DFT results

Compound & Case & Method & Remark & IR intensity per cell from the dynamic dipole normal to the surface [km/mol] \\
\hline
(101)-oriented alpha-cristobalite SiO2 with 4.9 Q3 Si-OH surface sites per nm² & band of the Si-O stretch of OH bonded to Si (mixed with the bend of OH bonded to Si; motion of the slab's own bonds; 5 modes per cell) at the reacting site before the step O-H* + Si(nPr)Cl3 → O-Si(nPr)Cl2* + HCl, cell covering 1.6 square nanometres & GGA-PBEsol & not checked against measurements & 300 \\